Within r²SCAN+rVV10, Y4BiPTe2 (P2/m) is found to have an imaginary part of the interband dielectric function at 0.5 eV of 14, an imaginary part of the interband dielectric function at 0.75 eV of 5.9, an imaginary part of the interband dielectric function at 1 eV of 5.1, an imaginary part of the interband dielectric function at 1.25 eV of 5.7, an imaginary part of the interband dielectric function at 1.5 eV of 5.8 and an imaginary part of the interband dielectric function at 2 eV of 6.2. Sr2AlGe (Amm2) was studied in r2SCAN meta-GGA, where its imaginary part of the interband dielectric function at 0.5 eV equals 1.9, its imaginary part of the interband dielectric function at 0.75 eV equals 5.2, its imaginary part of the interband dielectric function at 1 eV equals 8.8, its imaginary part of the interband dielectric function at 1.25 eV equals 13, its imaginary part of the interband dielectric function at 1.5 eV equals 13 and its imaginary part of the interband dielectric function at 2 eV equals 15. TaPtCu (Imm2) was studied in r2SCAN meta-GGA, where its imaginary part of the interband dielectric function at 0.5 eV equals 19, its imaginary part of the interband dielectric function at 0.75 eV equals 25, its imaginary part of the interband dielectric function at 1 eV equals 21, its imaginary part of the interband dielectric function at 1.25 eV equals 21, its imaginary part of the interband dielectric function at 1.5 eV equals 25 and its imaginary part of the interband dielectric function at 2 eV equals 17. Within r2SCAN meta-GGA, La5Ir2Ge (I4/mcm) is found to have an imaginary part of the interband dielectric function at 3 eV of 14 and an imaginary part of the interband dielectric function at 5 eV of 8.3. Within r2SCAN meta-GGA, EuFeOSe (P4/nmm) is found to have an imaginary part of the interband dielectric function at 3 eV of 1.6 and an imaginary part of the interband dielectric function at 5 eV of 7.9. Within r2SCAN meta-GGA, Mg8Au2Ga3 (Cmmm) is found to have an imaginary part of the interband dielectric function at 0.5 eV of 114, an imaginary part of the interband dielectric function at 0.75 eV of 97, an imaginary part of the interband dielectric function at 1 eV of 60, an imaginary part of the interband dielectric function at 1.25 eV of 37, an imaginary part of the interband dielectric function at 1.5 eV of 29 and an imaginary part of the interband dielectric function at 2 eV of 15. Within r2SCAN meta-GGA, Ti5Ru6Sb (Immm) is found to have an imaginary part of the interband dielectric function at 0.5 eV of 17, an imaginary part of the interband dielectric function at 0.75 eV of 15, an imaginary part of the interband dielectric function at 1 eV of 17, an imaginary part of the interband dielectric function at 1.25 eV of 20, an imaginary part of the interband dielectric function at 1.5 eV of 34 and an imaginary part of the interband dielectric function at 2 eV of 29. ZrPd3In2 (P-3m1) was studied in r2SCAN meta-GGA, where its imaginary part of the interband dielectric function at 0.5 eV equals 72, its imaginary part of the interband dielectric function at 0.75 eV equals 42, its imaginary part of the interband dielectric function at 1 eV equals 32, its imaginary part of the interband dielectric function at 1.25 eV equals 23, its imaginary part of the interband dielectric function at 1.5 eV equals 15 and its imaginary part of the interband dielectric function at 2 eV equals 14. Within r2SCAN meta-GGA, Ca2Zn3Ge (Fmmm) is found to have an imaginary part of the interband dielectric function at 0.5 eV of 31, an imaginary part of the interband dielectric function at 0.75 eV of 43, an imaginary part of the interband dielectric function at 1 eV of 37, an imaginary part of the interband dielectric function at 1.25 eV of 30, an imaginary part of the interband dielectric function at 1.5 eV of 25 and an imaginary part of the interband dielectric function at 2 eV of 19. SrRhZn2 (Cmcm) was studied in r2SCAN meta-GGA, where its imaginary part of the interband dielectric function at 3 eV equals 7.1 and its imaginary part of the interband dielectric function at 5 eV equals 4.1. Within r2SCAN meta-GGA, Sc4RhPd2Au (R-3m) is found to have an imaginary part of the interband dielectric function at 3 eV of 5.3 and an imaginary part of the interband dielectric function at 5 eV of 11. Within r2SCAN meta-GGA, Au8Sn2Bi (C2/m) is found to have an imaginary part of the interband dielectric function at 0.5 eV of 122, an imaginary part of the interband dielectric function at 0.75 eV of 78, an imaginary part of the interband dielectric function at 1 eV of 61, an imaginary part of the interband dielectric function at 1.25 eV of 43, an imaginary part of the interband dielectric function at 1.5 eV of 34 and an imaginary part of the interband dielectric function at 2 eV of 19. Within r2SCAN meta-GGA, LaPd2Sb2 (I4/mmm) is found to have an imaginary part of the interband dielectric function at 3 eV of 8.4 and an imaginary part of the interband dielectric function at 5 eV of 8.1. Pt3Ag (Cmmm) was studied in r2SCAN meta-GGA, where its imaginary part of the interband dielectric function at 0.5 eV equals 110, its imaginary part of the interband dielectric function at 0.75 eV equals 61, its imaginary part of the interband dielectric function at 1 eV equals 36, its imaginary part of the interband dielectric function at 1.25 eV equals 26, its imaginary part of the interband dielectric function at 1.5 eV equals 22 and its imaginary part of the interband dielectric function at 2 eV equals 16. Pt3Cu (Cmmm) was studied in r2SCAN meta-GGA, where its imaginary part of the interband dielectric function at 0.5 eV equals 109, its imaginary part of the interband dielectric function at 0.75 eV equals 59, its imaginary part of the interband dielectric function at 1 eV equals 37, its imaginary part of the interband dielectric function at 1.25 eV equals 28, its imaginary part of the interband dielectric function at 1.5 eV equals 24 and its imaginary part of the interband dielectric function at 2 eV equals 18. LaPd3Al2 (P6/mmm) was studied in r2SCAN meta-GGA, where its imaginary part of the interband dielectric function at 3 eV equals 9.0 and its imaginary part of the interband dielectric function at 5 eV equals 7.4. Within r2SCAN meta-GGA, FeRuAlSi (F-43m) is found to have an imaginary part of the interband dielectric function at 0.5 eV of 47, an imaginary part of the interband dielectric function at 0.75 eV of 22, an imaginary part of the interband dielectric function at 1 eV of 9.4, an imaginary part of the interband dielectric function at 1.25 eV of 6.6, an imaginary part of the interband dielectric function at 1.5 eV of 8.2 and an imaginary part of the interband dielectric function at 2 eV of 16. Zr10Si7 (P-31m) was studied in r2SCAN meta-GGA, where its imaginary part of the interband dielectric function at 0.5 eV equals 74, its imaginary part of the interband dielectric function at 0.75 eV equals 33, its imaginary part of the interband dielectric function at 1 eV equals 28, its imaginary part of the interband dielectric function at 1.25 eV equals 21, its imaginary part of the interband dielectric function at 1.5 eV equals 22 and its imaginary part of the interband dielectric function at 2 eV equals 17. SrIrAl6 (P4/mmm) was studied in r2SCAN meta-GGA, where its imaginary part of the interband dielectric function at 0.5 eV equals 76, its imaginary part of the interband dielectric function at 0.75 eV equals 58, its imaginary part of the interband dielectric function at 1 eV equals 30, its imaginary part of the interband dielectric function at 1.25 eV equals 18, its imaginary part of the interband dielectric function at 1.5 eV equals 16 and its imaginary part of the interband dielectric function at 2 eV equals 11. Within r2SCAN meta-GGA, RuPt (P4/nmm) is found to have an imaginary part of the interband dielectric function at 3 eV of 19 and an imaginary part of the interband dielectric function at 5 eV of 5.0. Within r²SCAN+rVV10, Cs3Tl2AgBr9 (P-3m1) is found to have an imaginary part of the interband dielectric function at 3 eV of 1.7 and an imaginary part of the interband dielectric function at 5 eV of 2.0. LaCuGa3 (I4mm) was studied in r2SCAN meta-GGA, where its imaginary part of the interband dielectric function at 3 eV equals 17 and its imaginary part of the interband dielectric function at 5 eV equals 7.7. Within r2SCAN meta-GGA, Rh2InGe (Pmmn) is found to have an imaginary part of the interband dielectric function at 3 eV of 11 and an imaginary part of the interband dielectric function at 5 eV of 10. ScPt3Al2 (P6_3/mmc) was studied in r2SCAN meta-GGA, where its imaginary part of the interband dielectric function at 0.5 eV equals 29, its imaginary part of the interband dielectric function at 0.75 eV equals 29, its imaginary part of the interband dielectric function at 1 eV equals 41, its imaginary part of the interband dielectric function at 1.25 eV equals 29, its imaginary part of the interband dielectric function at 1.5 eV equals 18 and its imaginary part of the interband dielectric function at 2 eV equals 14. Within r2SCAN meta-GGA, NiAl6Ge2 (P-62m) is found to have an imaginary part of the interband dielectric function at 0.5 eV of 60, an imaginary part of the interband dielectric function at 0.75 eV of 48, an imaginary part of the interband dielectric function at 1 eV of 48, an imaginary part of the interband dielectric function at 1.25 eV of 44, an imaginary part of the interband dielectric function at 1.5 eV of 46 and an imaginary part of the interband dielectric function at 2 eV of 48. Sc2Ti4Si3N3 (C2/c) was studied in r2SCAN meta-GGA, where its imaginary part of the interband dielectric function at 0.5 eV equals 78, its imaginary part of the interband dielectric function at 0.75 eV equals 49, its imaginary part of the interband dielectric function at 1 eV equals 37, its imaginary part of the interband dielectric function at 1.25 eV equals 29, its imaginary part of the interband dielectric function at 1.5 eV equals 23 and its imaginary part of the interband dielectric function at 2 eV equals 17. Within r2SCAN meta-GGA, Pt2CuZn4 (P21/c) is found to have an imaginary part of the interband dielectric function at 0.5 eV of 54, an imaginary part of the interband dielectric function at 0.75 eV of 36, an imaginary part of the interband dielectric function at 1 eV of 22, an imaginary part of the interband dielectric function at 1.25 eV of 26, an imaginary part of the interband dielectric function at 1.5 eV of 21 and an imaginary part of the interband dielectric function at 2 eV of 13. Within r2SCAN meta-GGA, alpha-ThSi2-type SrSi2 is found to have an imaginary part of the interband dielectric function at 0.5 eV of 36, an imaginary part of the interband dielectric function at 0.75 eV of 37, an imaginary part of the interband dielectric function at 1 eV of 42, an imaginary part of the interband dielectric function at 1.25 eV of 28, an imaginary part of the interband dielectric function at 1.5 eV of 18 and an imaginary part of the interband dielectric function at 2 eV of 10. Within r2SCAN meta-GGA, VAl13 (C2/m) is found to have an imaginary part of the interband dielectric function at 0.5 eV of 155, an imaginary part of the interband dielectric function at 0.75 eV of 124, an imaginary part of the interband dielectric function at 1 eV of 104, an imaginary part of the interband dielectric function at 1.25 eV of 85, an imaginary part of the interband dielectric function at 1.5 eV of 68 and an imaginary part of the interband dielectric function at 2 eV of 46. Within r2SCAN meta-GGA, TiPtCu (Cmcm) is found to have an imaginary part of the interband dielectric function at 0.5 eV of 34, an imaginary part of the interband dielectric function at 0.75 eV of 27, an imaginary part of the interband dielectric function at 1 eV of 17, an imaginary part of the interband dielectric function at 1.25 eV of 16, an imaginary part of the interband dielectric function at 1.5 eV of 23 and an imaginary part of the interband dielectric function at 2 eV of 23. Within r2SCAN meta-GGA, MgAu2Zn (P4/mmm) is found to have an imaginary part of the interband dielectric function at 0.5 eV of 32, an imaginary part of the interband dielectric function at 0.75 eV of 20, an imaginary part of the interband dielectric function at 1 eV of 23, an imaginary part of the interband dielectric function at 1.25 eV of 22, an imaginary part of the interband dielectric function at 1.5 eV of 25 and an imaginary part of the interband dielectric function at 2 eV of 24. MoRhIr4 (Cmmm) was studied in r2SCAN meta-GGA, where its imaginary part of the interband dielectric function at 3 eV equals 27 and its imaginary part of the interband dielectric function at 5 eV equals 8.5.